Computed values

At the r2SCAN meta-GGA level, In4N4SZn in R3m (-1% equibiaxial strain in (0001)) shows a volume of 16.1 Å³/atom.

According to r2SCAN meta-GGA, Ca3TaO4 in P2/c has a volume of 12.5 Å³/atom.